Ru₂AgNi (P4mm, tetragonal), in the NiAgCu₂ lattice by DFT (PBE) → density of states within about 0.2 eV of the Fermi energy 1.141 states/eV per atom, average Fermi velocity 3.149 10⁵ m/s, isotropically averaged Drude plasma energy 5.758 eV, ωp (basal plane) 6.267 eV, c-axis Drude plasma frequency 4.574 eV, direction-averaged ρλ 5.985 10⁻¹⁶ Ω m²
BiGaZr₂ (Amm2, orthorhombic), applied [001]–[010] shear of +3% by DFT (PBE) → density of states within about 0.2 eV of the Fermi energy 0.362 states/eV per atom, average Fermi velocity 3.593 10⁵ m/s
PdPt₄ (R3̄m, rhombohedral), biaxial ε∥ = +1.6%, (0001) plane by WC → density of states within about 0.2 eV of the Fermi energy 1.887 states/eV per atom
VTaSe₅ (I4mm, tetragonal) by PBE+U → density of states within about 0.2 eV of the Fermi energy 0.552 states/eV per atom, electron spin polarization in an energy window around EF 46.39 %, max. atomic spin moment ms 1.852 Bohr magnetons
L12 FeNi3 (Pm-3m) by DFT-LDA → density of states within about 0.2 eV of the Fermi energy 0.761 states/eV per atom, electron spin polarization in an energy window around EF -58.74 %, max. atomic spin moment ms 2.795 Bohr magnetons; vs experiment: ordered moment = 2.97 μB (Cu3Au type, for Fe, ordered, neutron diffraction)
Ga₃PBi₂ (Imm2, orthorhombic) by PBE+D3(BJ) → density of states within about 0.2 eV of the Fermi energy 0.082 states/eV per atom
SnNbSr₂O₆ (I4/m, tetragonal) by optB88-vdW → density of states within about 0.2 eV of the Fermi energy 0.184 states/eV per atom
PdFeB₂ (Amm2, orthorhombic) by DFT (PBEsol) → density of states within about 0.2 eV of the Fermi energy 0.409 states/eV per atom, average Fermi velocity 3.576 10⁵ m/s, electron spin polarization in an energy window around EF -16.62 %, max. atomic spin moment ms 1.516 Bohr magnetons
CoRu₅NbTa (Immm, orthorhombic), [100] axis strained by +3%, remaining dimensions unchanged by DFT (PBEsol) → density of states within about 0.2 eV of the Fermi energy 1.226 states/eV per atom
ordered Sn₀.₅Ge₀.₅ (Pmm2, orthorhombic), under uniaxial strain of -1% in the [010] direction by r2SCAN meta-GGA (remark: doubtful) → density of states within about 0.2 eV of the Fermi energy 0.060 states/eV per atom
purple plague (Al₂Au) (Fm3̄m, cubic), under uniaxial strain of +0.8% in the [001] direction by r2SCAN+D3(BJ) → density of states within about 0.2 eV of the Fermi energy 0.295 states/eV per atom, average Fermi velocity 11.25 10⁵ m/s
CoRh (R3̄m, rhombohedral), P = 4 GPa by PBE+rVV10L → density of states within about 0.2 eV of the Fermi energy 1.505 states/eV per atom, average Fermi velocity 3.608 10⁵ m/s, electron spin polarization in an energy window around EF -18.28 %, max. atomic spin moment ms 1.739 Bohr magnetons